Calculated properties

r2SCANh+SOC run on HfZrGe₂O₈ (space group No. 8), P = 15 GPa finished: calculated min. direct gap = 5.790 eV
DFT-HSE06 run on CsSiS₃ (space group No. 2), [100] axis strained uniaxially by +0.75% finished: calculated min. direct gap = 3.541 eV
WC run on MgCdZn2S4 (space group I-42m) finished: calculated min. direct gap = 1.921 eV
r2SCAN0 run on YSc₄AlN₆ (space group No. 164) finished: calculated min. direct gap = 3.067 eV